When an O atom (neighbours Zn at 1.97 Å (which has 4 O), Zn at 1.98 Å (4 O), Zn at 1.99 Å (5 O), In at 2.20 Å (5 O); 2.56 Å from the defect) at interstitial H (charge -1; as H on metal; nearest metals Zn at 1.8 Å, In at 1.9 Å, In at 2.3 Å, Zn at 2.8 Å and Zn at 3.2 Å) in amorphous In-Zn-O with In:Zn = 1:2 is calculated with HSE06 ΔSCF on r²SCAN geometries (remark: not checked against measurements; a learned potential made the glass; usually not the lowest form at this charge; includes a lasting rearrangement of the glass; without the cell's charged background, about 0.2 eV higher per unit of positive charge), the O 1s core-level binding energy shift relative to the O average in the defect-free film is -0.02 eV.

When the bond-breaking step CH3CH(CH3)OH* → CH3C(CH3)OH* + hydrogen adatom on ruthenium (0001) with a preadsorbed PF3 density of 2.9 nm⁻² (lateral cell area: 1.02 nm²) is calculated with r²SCAN+rVV10//rev-vdW-DF2 (remark: the same calculation in rev-vdW-DF2 missed its lab check on clean surfaces' barriers; any barrier to entering the layer is left out), the transition-state energy relative to the gas-phase reactant is -0.45 eV.

When V_Si close to the interface of Si grown pseudomorphically on Si0.75Ge0.25(001) (depth in Si0.75Ge0.25 = 7.6 Å relative to interface 1, first-shell neighbours 1×Ge, 3×Si) is calculated with DFT (r2SCAN) (remark: one site in one model; a broken-symmetry spin state; the same calculation in HSE06 missed its lab check), the spacing of the (q/q−1) and (q+1/q) charge transition levels, U_eff = ε(q/q−1) − ε(q+1/q), at q = +1 is 0.12 eV, the spacing of the (q/q−1) and (q+1/q) charge transition levels, U_eff = ε(q/q−1) − ε(q+1/q), at q = 0 is 0.43 eV and the spacing of the (q/q−1) and (q+1/q) charge transition levels, U_eff = ε(q/q−1) − ε(q+1/q), at q = -1 is 0.28 eV.

When the reaction Bi(CH3)3(g) → Bi(CH3)2* + CH3* (dissociative adsorption; Bi(CH3)2 goes to the As atom and CH3 to the In atom) at two bonded surface atoms (bare In and bare As) on adsorbate-free InAs(110) (lateral cell area of 1.57 nm²) is calculated with r²SCAN+rVV10 (remark: this method missed its lab check on barriers; a higher saddle may lie on the way; a lower path may exist), the activation barrier from the adsorbed state is 1.38 eV, the energy of the transition state above the separated reactants is 0.54 eV, the activation energy of the reverse reaction is 1.75 eV and the overall kinetic barrier (largest cumulative energy climb between any state and a later one) is 1.38 eV.

We ran DFT (r2SCAN) on an O atom (bonded to 1 In and 3 Zn; 3.87 Å from the defect) at an O vacancy (charge +2; the missing O was bonded to 2 In and 2 Zn; nearest metals In at 2.2 Å, Zn at 2.3 Å, Zn at 2.5 Å, In at 2.7 Å and Zn at 2.9 Å) in amorphous In-Zn-O with In:Zn = 1:1 (remark: such values missed their lab check; a learned potential made the glass; includes a lasting rearrangement of the glass) and found that its ¹⁷O quadrupolar coupling constant C_Q is -2.50 MHz and its ηQ is 0.56.

We ran harmonic transition-state theory on rev-vdW-DF2 on Rh(hfac)(CO)2(ads) → Rh(CF3C(O)CC(CF3)O)(CO)2(ads) + H(ads) on Rh(211) bearing 4.5 Si atoms per square nanometre (1.78 nm² cell, hfac: hexafluoroacetylacetonate) (remark: this method missed its lab check on clean surfaces' barriers; may be too fast, as any rise to the separated fragments isn't counted) and found that its log10 of the rate constant of the forward reaction in s⁻¹ at 200 °C is 5.3, its log10 of the rate constant of the forward reaction in s⁻¹ at 300 °C is 6.7, its log10 of the rate constant of the forward reaction in s⁻¹ at 400 °C is 7.6 and its log₁₀ of the surface reaction probability per collision from the gas phase at 300 °C is 0.0.

We ran ωB97X-D3(BJ) on the complex of Al(CH3)Cl2 with Ti(CH3)Cl3 formed when Al(CH3)2Cl and TiCl4 exchange ligands in the gas phase (spin-zero state) and found that its molar entropy at 298 K and 1 bar referenced to the isolated reactants is -165.7 J/(mol K), its bond length d_Al–Cl of the additional bond between the two reacting species is 2.26 Å, its Mayer bond order of the additional Al–Cl bond between the two reactants is 0.66 and its overall charge on the first reactant's atoms by Hirshfeld (stockholder) partitioning is 0.01 e.

When a Ca dopant on a C site (Ca_C) in 3C-carborundum (F-43m, #216) (charge state +2, off-center Ca, free-carrier scattering neglected, defect concentration 1×10²⁰ cm⁻³) is calculated with PBEsol (partly with r²SCAN force constants) + T-matrix and Boltzmann transport (remark: the same calculation in r2SCAN missed its lab check on dopants that give free carriers; the defect's scattering is probably a little low; from a small supercell, whose images affect the defect strongly), the ⟨τph-def⁻¹⟩ at 2 THz (IFC perturbation only) is 0.59 ns⁻¹, the ⟨τph-def⁻¹⟩ at 3 THz (IFC perturbation only) is 5.2 ns⁻¹, the ⟨τph-def⁻¹⟩ at 4 THz (IFC perturbation only) is 82 ns⁻¹, the ⟨τph-def⁻¹⟩ at 6 THz (IFC perturbation only) is 150 ns⁻¹, the ⟨τph-def⁻¹⟩ at 8 THz (IFC perturbation only) is 190 ns⁻¹ and the ⟨τph-def⁻¹⟩ at 12 THz (IFC perturbation only) is 160 ns⁻¹.

When the gas-phase insertion ScBr3 + SiHCl → Sc(SiHBrCl)Br2 is calculated with r²SCAN-D4//ωB97X-D3(BJ) (remark: the same calculation in ωB97M-V missed its lab check on transition metals' reaction enthalpies; a species has a lower isomer; the bond is only partly broken in the product), the enthalpy change from reactants to products at 298 K is -149.3 kJ/mol.

We ran HSE06 on r²SCAN+rVV10 geometries on P42/nmc tetragonal ZrO2:(V,N), V on 12.5% of cation sites, N on 6.25% of anion sites (stress-free, Zr28V4O60N4 SQS supercell, one configuration) (remark: not checked against measurements; the polar phase is strongly distorted; a more distorted form of the stress-free polar phase is lower; the tetragonal cell is distorted, and is tetragonal only on average) and found that its offset of the highest occupied level from that of the polar Pca2_1 phase, aligned at the anions is -0.03 eV and its conduction band minimum relative to that of the polar Pca21 phase (aligned at the anions) is -0.12 eV.

We ran LC-ωPBE-D3(BJ)/SMD//B3LYP-D4 with no outer waters on the formation of trigonal-bipyramidal [GaI2(H2O)3]⁺(aq) from octahedral [GaI2(H2O)4]⁺(aq) (both singlets) (H₂O(l) used to balance the equation) (remark: not checked against measurements) and found that its ΔG°(25 °C) is -5.5 kJ/mol.

We ran DFT (r2SCAN) on a Ga atom (bonded to 6 O; to 5 O without the defect; 3.41 Å from the defect) at an O vacancy (charge +2; the missing O was bonded to 2 In and 1 Ga; nearest metals Ga at 2.0 Å, In at 2.2 Å, In at 2.6 Å, In at 3.0 Å and Ga at 3.4 Å) in amorphous In-Ga-O with In:Ga = 2:1 (remark: not checked against measurements; a learned potential made the glass; without the cell's charged background, about 0.2 eV higher per unit of positive charge; with the core hole its sign may differ) and found that its ΔEB(Ga 1s, initial state) with respect to the pristine-film Ga average is -0.06 eV and its initial-state chemical shift of the Ga 1s XPS binding energy from the same atom's defect-free value is -0.05 eV.

When a surface O atom (bonded to Ge, and to Si of the adsorbate; 0.1 Å above the adsorbate-free surface's top heavy atom) beside the adsorbed product of the step O-H* + SiH(NMe2)3 → O-SiH(NMe2)2* + HNMe2 on (2×1)-reconstructed Ge(100) surface with one Ge–OH and one Ge–H per dimer, all Ge–OH on the same side of the row (adsorption density 0.78 nm⁻²) is calculated with HSE06 ΔSCF on r²SCAN+rVV10 geometries (remark: its lab check passed, but had no case like this; the product may have lower forms), the EB(O 1s) (adsorbate-free surface E_vac = 0, calibrated to one experimental line) is 535.43 eV.

When inward diffusion of B on Si/Ti-terminated TiSi2 (C54) (131) (axes a < b < c, 1.4 B atoms/nm², from the most stable surface site to the most stable site at most 2.15 Å below the surface) is calculated with rev-vdW-DF2 + harmonic transition-state theory (remark: not checked against measurements; a lower minimum on the outer side makes the barrier from there higher; the saddle leads to a state with a displaced host atom), the decadic logarithm of the 200 °C rate coefficient in s⁻¹ is 8.8, the decadic logarithm of the 300 °C rate coefficient in s⁻¹ is 9.5 and the decadic logarithm of the 400 °C rate coefficient in s⁻¹ is 10.0.

We ran DFT-PBEsol on HfO2, tetragonal, S.G. P42/nmc, cation sites 6.25% Ca and 12.5% Nb (stress-free, Hf26Nb4Ca2O64 SQS supercell, one configuration) (remark: not checked against measurements; the tetragonal cell is distorted, and is tetragonal only on average) and found that its smallest of the three pseudocubic lattice parameters is 5.055 Å, its intermediate pseudocubic lattice constant is 5.067 Å and its longest pseudocubic lattice constant is 5.262 Å.

When the reaction Sn* + 4 F* + 3 Htfac(g) → Sn vacancy + SnF(tfac)3(g) + 3 HF(g) (tfac = trifluoroacetylacetonate) at a top Sn atom (originally bonded to 5 O and 1 F) on fluorinated (110) face of rutile-phase SnO2 carrying 9.3 fluorine atoms per square nanometer (A = 1.29 nm² per surface cell) is calculated with ωB97M-V//r²SCAN+rVV10 (remark: r2SCAN+rVV10 missed its lab check on which materials etch; sensitive to the slab's thickness), the ΔE_overall per atom removed is 5.42 eV.

We ran DFT-PBEsol on the band of the antisymmetric Ga-O stretch of OH bonded to Ga (one mode per cell) at the reacting site before the step Ga-O-H* + HfCl4 → Ga-O-HfCl3* + HCl (earlier: GaMe3 binds at O-H and loses Me as CH4, then H2O replaces the grafted group's Me with OH, releasing CH4 (twice)) on (101) surface of α-cristobalite SiO2 with 4.9 Q³ silanols/nm² (A_cell = 1.6 nm²) (remark: not checked against measurements; another conformer than in r2SCAN+rVV10; less sure, as it couples to atoms that were held) and found that its per-cell infrared absorption intensity for light polarized normal to the surface is 1.6 km/mol.

When a surface O atom (bonded to H and 2 Al, and to Mg of the adsorbate; level with the adsorbate-free surface's top heavy atom; one of 3 alike) beside intact adsorbed Mg(EtCp)2 on α-Al2O3 (0001) (hydroxylated, bridging OH: 15.3 nm⁻²) (adsorption density 0.73 nm⁻²) is calculated with HSE06 ΔSCF on r²SCAN+rVV10 geometries (remark: its lab check passed, but had no case like this; partly dissociated, with a bond stretched by over 18%), the EB(O 1s) (adsorbate-free surface E_vac = 0, calibrated to one experimental line) is 535.95 eV and the binding energy offset of the oxygen 1s photoemission peak from the substrate's own peak is 1.79 eV.

When a short-circuited Ru(0001)/ZrO2(111)/Ru(0001) capacitor with a polar Pca2_1 film (6 cation planes thick, hcp Ru strained to fit the film, abrupt single-domain model, polarization counted from cubic fluorite, with 1 O removed for each outermost cation at its top interface, polarized away from the top interface) is calculated with PBEsol on r²SCAN+rVV10 geometries (remark: not checked against measurements), the E⊥ in the film (normal to the film plane, negative if opposing P) is 2.3 MV/cm.

When a bilayer of MoSSe (Se-Mo-S from the bottom) on MoSSe (S-Mo-Se from the bottom) sliding from AbA BcB to AbA CaC stacking (at -2% biaxial strain, sites lettered from the bottom, anions in capitals) is calculated with r²SCAN+rVV10 (remark: not checked against measurements), the interlayer slip barrier per unit interface area is 1.375 meV/Å², the ideal interlayer shear strength is 378 MPa, the 2D elastic tensor component C11 of one layer is 152.8 N/m and the 2D elastic tensor component C12 of one layer is 35.0 N/m.

When W on Ga's site in zinc-blende GaP (F-43m) (charge +1, spin 1, about Td symmetry, nucleus: W with 4 P at 2.36 Å, part of the defect and with the most spin) is calculated with PBEsol on HSE06 geometries (remark: transition-metal guests' couplings missed their lab check; much of the isotropic part may be the PAW potential's error; the PAW potential made test molecules' isotropic parts too large; the orbital term is left out, and may be large; the isotropic part lacks core polarization), the isotropic hyperfine parameter a for ¹⁸³W is -31.5 MHz.

We ran PBEsol on r²SCAN+rVV10 geometries on perovskite (SrZrO3)_8 containing 2 substitutional Hf at Zr positions (one quasi-random atomic arrangement, vanishing stress tensor, symmetry P21/m, pseudo-cubic axes a, b, c from shortest to longest) (remark: this method missed its lab check) and found that its ε∞,aa is 4.59, its ε∞ (E ∥ b) is 4.62 and its cc component of the high-frequency dielectric tensor ε∞ is 4.62.

When diffusion of the pair of substitutional Cl and a vacancy on Si sites along the (211) twin boundary in C11b WSi2 is calculated with DFT-PBEsol (remark: not checked against measurements), the E_seg relative to the same defect in bulk WSi2 (negative = bound) is -1.62 eV.

When the complex formed by a Ta dopant on a Hf site and a Ba dopant on a Hf site (Ta_Hf–Ba_Hf) in monoclinic hafnium dioxide (P21/c, #14) (spin magnetic moments of 1 and 0 μB in charge states 0 and -1, respectively, metastable in charge state -1) is calculated with DD-r²SCAN (remark: one charge is never the lowest (negative U); the host also self-traps holes; such values missed their lab check), the emission linewidth at 0 K for hole capture by the -1 charge state is 0.44 eV.

When an excess Ir atom in non-crystalline ZrO2 (EF at midgap) is calculated with r²SCAN+rVV10 on r²SCAN geometries (remark: not checked against measurements; a learned potential made the glass), the minimum-energy charge state q is 1 e.

We ran HSE06-D3(BJ)//r²SCAN+rVV10 with a CCSD(T) cluster correction on the etch step (*N)3Si(NH2) + HF(g) → (*N)2SiF(NH2) + *NH (HF breaking the Si-N back bond) on β-Si3N4(10-10) with 4.5 NH2 and 4.5 NH per nm² (1.32 nm² cell) (remark: r2SCAN+rVV10 missed its lab check on barriers; a higher saddle may lie on the way) and found that its energy barrier from the adsorbed reactants to the transition state is 1.96 eV, its ΔETS vs. isolated reactants is 1.14 eV and its reverse barrier height is 1.54 eV.

When HF2⁻-induced splitting of SiH2(GeH3)-GeH3 (SiGe model cluster) at its Si–Ge bond under aqueous conditions (no further explicit solvent waters, etchant at 1 M, associative pathway) is calculated with ωB97M-V/SMD//B3LYP-D4 (remark: this method missed its lab check; with so few waters the separated reactants lie too high, so the etchant seems too reactive), the ΔE_elec of the product complex vs. separated reactants is -105.6 kJ/mol.

When a suspended (11-20)-oriented film, 1.4 nm in thickness, of Ni2Al3 (P-3m1, #164) (7 atomic layers thick, [1-100] transport direction, T = 300 K) is calculated with PBEsol on rescaled r²SCAN geometries (remark: not checked against measurements), the ballistic conductance per width G/W at -0.2 eV relative to the Fermi level is 10.9 G₀/nm, the ballistic conductance per width G/W at -0.1 eV relative to the Fermi level is 10.7 G₀/nm, the ballistic conductance per width G/W at +0.1 eV relative to the Fermi level is 10.3 G₀/nm and the ballistic conductance per width G/W at +0.2 eV relative to the Fermi level is 10.6 G₀/nm.

We ran harmonic transition-state theory on RPBE//rev-vdW-DF2 on the reaction Mo(acac)3* → Mo(acac)2* + acac* on Mo(110) precovered with 4.6 CH3 per nm² (1.75 nm² cell, acac: acetylacetonate) (remark: may be too fast, as any rise to the separated fragments isn't counted; the reactant is unbound in this method, so this means little) and found that its log10 of the rate constant of the forward reaction in s⁻¹ at 200 °C is -3.7, its log10 of the rate constant of the forward reaction in s⁻¹ at 300 °C is -0.8 and its log10 of the rate constant of the forward reaction in s⁻¹ at 400 °C is 1.3.

When the complex formed by a P dopant on a Si site and a P dopant on a Si site (P_Si–P_Si) in zirconium orthosilicate (I41/amd, #141) (charge 0, atom: P with 3 O at 1.56 to 1.59 Å and 1 Si at 2.33 Å, part of the defect) is calculated with HSE06 ΔSCF on r²SCAN geometries (remark: such values missed their lab check, which had only other elements), the P 2p core-level binding energy shift relative to substitutional P on the Si site in charge state +1 is -2.43 eV.

When a Mn monomer on bare NiAl(110) is calculated with transition-state theory on RPBE with r²SCAN+rVV10's prefactor (remark: the same calculation in r2SCAN+rVV10 missed its lab check on barriers), the single-path hopping rate in the most favourable direction at 25 °C is 2.3e+06 s⁻¹, the single-path hopping rate in the most favourable direction at 100 °C is 4.4e+07 s⁻¹, the single-path hopping rate in the most favourable direction at 250 °C is 1.3e+09 s⁻¹ and the single-path hopping rate in the most favourable direction at 400 °C is 8.4e+09 s⁻¹.

We ran r²SCAN+rVV10 on rescaled r²SCAN geometries on He bound to the Al vacancy in Ru2Al3 (I4/mmm, #139) (lowest inequivalent Al site, He nearest neighbours: 9 Al, 5 Ru, including creation of the vacancy, He from He(g), removed Al relative to pure Al) (remark: not checked against measurements) and found that its dissolution energy neglecting zero-point vibrations is 5.03 eV and its dissolution energy with r2SCAN zero-point correction is 5.12 eV.